DFT results

crystal & system & theory & remark & defect formation energy at the lowest-energy site, q = +1 [eV] & formation energy of the charge -1 defect at its most stable site, with only hydrides counted in the -1 state [eV] \\
\hline
H interstitial in amorphous In-Zn-O (In:Zn = 1:1) & model 1 (162 atoms/cell), Fermi level at EC, reservoir ½H2 & DD-PBE0 & a learned potential made the glass; not checked against measurements & -0.94 & 0.64 \\